formula & system & functional & remark & result \\
\hline
a-SiO$_{2}$ surface at a coverage of 4.1 OH/nm² & band of the antisymmetric N-C stretch of CH3 bonded to N (mixed with the rock of CH3 bonded to N; one mode per cell) at the reacting site after the step O-H* + SiMe3(NMe2) → O-SiMe2(NMe2)* + CH4, 1.5 nm² supercell & r2SCAN+rVV10 & such values missed their lab check in r2SCAN+rVV10; one small patch, and a learned potential made the glass; noisy force constants; the product may have lower forms & harmonic wavenumber 1068 cm-1 \\
elemental silicon & C$_\text{i}$-H$_\text{i}$ pair, charge 0, C1 symmetry, local vibrational mode: the highest of 7, mainly a stretch of C-H & PBEsol at r2SCAN's lattice & - & harmonic wavenumber (64-site cell, one k-point) 2823 cm-1 \\